Within a mean-field microkinetic model on optB88-vdW//rev-vdW-DF2 (worse than guessing on published processes), thermal atomic layer deposition of W on W(110) from WBr5 and SiH(CH3)3, with WBr5 dosed first (doses: 10 Pa for 2 s then 100 Pa for 10 s, with 5 s purges) (remark: this model missed its lab check; saturation is unsure, as dense layers rebuild the surface; no growth of W, with solid C favoured; that may be false, as this functional puts deposition too far uphill; the outcome rests on a by-product's vapour pressure, which is very unsure) is found to have a net W atom uptake per ALD cycle at 200 °C of 0.00 atoms/nm².